DFT results

| crystal | space group | theory | remark | E_mix (ref. PbS and HgS, both Fm-3m) [meV atom⁻¹] |
|---|---|---|---|---|
| HgPbS2 | P4/mmm | SCAN | doubtful: it includes the strain energy of another functional's geometry | 31.04 |
| HgPb3S4 | Pm-3m, cubic | SCAN | doubtful: it includes the strain energy of another functional's geometry | 24.17 |